Calculated properties

Calculations on Al<sub>4</sub>P<sub>3</sub>As (Cm) (ε<sub>biax</sub> = +1.2% in the (001) plane) with PBE0@PBE yield a calculated electronic band gap of 2.74 eV.
Calculations on Ru<sub>2</sub>Cu<sub>5</sub>Al<sub>5</sub> (R3) (ε<sub>biax</sub> = -2% in the (0001) plane) with DFT (PBE) yield a calculated electronic band gap of 0.00 eV.
Calculations on Si4GeC2Sn (Pm) (+3% biaxial strain in the (100) plane) with GFN1-xTB (tight binding) yield a calculated electronic band gap of 0.00 eV.
Calculations on Mg2ZnO3 (I4/mmm) (-0.8% uniaxial strain along [100]) with DFT-LDA yield a calculated electronic band gap of 2.38 eV.
With GLLB-SC, we obtain for Zn<sub>2</sub>TeSe (P3m1) a calculated electronic band gap of 1.09 eV. In experiments on ZnSe0.5Te0.5 (alloy, F-43m), the band gap is 2.12 eV.
With DFT-LDA, we obtain for Hf<sub>4</sub>AlN<sub>3</sub> (P6<sub>3</sub>/mmc) (in the unit cell of Ti<sub>4</sub>AlN<sub>3</sub>) a calculated electronic band gap of 0.00 eV.
Calculations on HfMoCN (P3m1) (-3.6% biaxial strain in the (0001) plane) with optB86b-vdW yield a calculated electronic band gap of 0.00 eV.
With vdW-DF-cx, we obtain for IrAl<sub>3</sub> (R-3m) (under uniaxial strain of -2.4% in the [1-100] direction, other dimensions fixed) a calculated electronic band gap of 0.00 eV.
With HSE06 hybrid DFT, we obtain for Ba<sub>2</sub>ScNbO<sub>6</sub> (P4/mmm) (under uniaxial strain of +3% in the [110] direction, other dimensions fixed) a calculated electronic band gap of 1.66 eV.
With r2SCAN meta-GGA, we obtain for Li<sub>2</sub>BC<sub>2</sub> (I4/mmm) a calculated electronic band gap of 0.00 eV.
With WC, we obtain for V<sub>5</sub>B<sub>2</sub>Si (I4/mcm) (+2% biaxial strain in (001), no Poisson relaxation) a calculated electronic band gap of 0.00 eV.
Calculations on cubic CsSnI3 (Pm-3m) (-2.4% biaxial strain in the (111) plane) with B3PW91 yield a calculated electronic band gap of 1.02 eV.
With WC, we obtain for ScAl<sub>3</sub>N<sub>4</sub> (Pm-3m) a calculated electronic band gap of 2.02 eV.
Calculations on Si<sub>5</sub>Ge<sub>4</sub>Sn (R3m) with r2SCAN meta-GGA yield a calculated electronic band gap of 0.00 eV.
Calculations on Ba2Sb2O5 (P21/c) (+2% biaxial strain in the (001) plane, other dimensions held) with r2SCAN meta-GGA yield a calculated electronic band gap of 2.13 eV.
With PBE+U, we obtain for barium iron niobate (Ba<sub>2</sub>FeNbO<sub>6</sub>) (P4/mmm) (P4/mmm-ordered, unlike-pair fraction 33%) a calculated electronic band gap of 0.00 eV.
With DFT (PBE), we obtain for Ba<sub>2</sub>TiRuO<sub>6</sub> (P4/mmm) (+1.5% biaxial strain in (100), no Poisson relaxation) a calculated electronic band gap of 0.00 eV.
Calculations on PtCu6 (R-3m) with WC yield a calculated electronic band gap of 0.00 eV.
With rev-vdW-DF2, we obtain for GaPSe<sub>3</sub> (R-3) a calculated electronic band gap of 0.00 eV.
With HSE06@PBE, we obtain for CaSnO<sub>2</sub> (R3m) a calculated electronic band gap of 2.56 eV.
Calculations on indium monosulfide (InS) (C2/m) with rSCAN yield a calculated electronic band gap of 1.11 eV. Experiment gives InS (orthorhombic, Pnnm) a band gap of 1.9 eV.
With HSE06@PBE, we obtain for Mg<sub>3</sub>Zn<sub>5</sub>Te<sub>8</sub> (Pm) a calculated electronic band gap of 2.33 eV.
With HSE06@PBE, we obtain for a 2D sheet of WMo<sub>2</sub>S<sub>6</sub> a calculated electronic band gap of 2.26 eV.
With DFT (PBE), we obtain for a 2D sheet of TiVO<sub>4</sub> (+0.8% in-plane biaxial strain) a calculated electronic band gap of 0.00 eV.